PBE run on SnSiGe (Cm), +1.6% biaxial strain parallel to (100), zero out-of-plane strain finished: energy relative to the unstrained cell = 5.702 meV/atom, mean in-plane stress, positive in tension = 2.092 GPa
PBEsol run on GeSi₃ (P3m1), -1.2% biaxial strain parallel to (0001) (remark: doubtful: the gap is so narrow that the bands may be inverted) finished: mean electron effective mass = 0.27 electron masses
PBE run on hafnium germanate (Cmmm) finished: hole mass (harmonic mean over directions) = 1.720 m_e
PBEsol run on NbMoN2 (P-6m2), at 10 GPa finished: lattice constant a = 2.863 Å, lattice constant c = 5.633 Å, density = 9.005 g/cm³, mean distance to the nearest neighbour = 2.163 Å, shortest distance from Nb to its first shell of neighbours = 2.190 Å, longest distance from Nb to its first shell of neighbours = 2.190 Å
PW91 run on Fe₄BiP (P4mm) finished: theoretical band gap = 0.00 eV
HSE06@PBE run on ilmenite-type LiTaO3 (R-3) finished: theoretical smallest direct gap = 6.334 eV [measured: LiTaO3 (R3c): smallest direct gap 4.9 eV (298 K)]
PBE run on SiZr₃O₈ (P-4m2) finished: theoretical band gap = 1.68 eV
PBE0 run on aluminum orthovanadate (I-4m2), -0.5% biaxial strain parallel to (100) finished: theoretical smallest direct gap = 2.539 eV
PBE+D3(BJ) run on WPF (P-6m2) finished: density of states within about 0.2 eV of the Fermi level = 0.890 states/eV per atom
PBEsol run on SnHfO₃ (Pm-3m) finished: mean electron effective mass = 0.24 electron masses
PBEsol run on Pb₃S₂Se (P-3m1) finished: volume = 26.6 Å³ per atom
r2SCAN run on Cs₂Rb₂Mn₂O₅ (C2/c) finished: largest spin moment on one atom = 3.670 μB
PBEsol run on AlBN2 (P3m1), at 4 GPa finished: lowest optical phonon at the zone centre (negative if imaginary) = 301.2 cm⁻¹, mean electronic relative permittivity = 4.916
PBEsol run on GeSi₇ (Amm2), at a pressure of 6 GPa finished: lowest optical phonon at the zone centre (negative if imaginary) = 72.27 cm⁻¹
revPBE run on antiperovskite Fe3GaN (Pm-3m), spins ferromagnetic (remark: doubtful: the average over energy may be far from the value at the Fermi level itself, and can even change the other way) finished: density of states within about 0.4 eV of the Fermi level = 0.836 states/eV per atom
rigid-ion Morse (force field) run on Zr₂TiO₆ (P-3m1) finished: volume = 10.7 Å³ per atom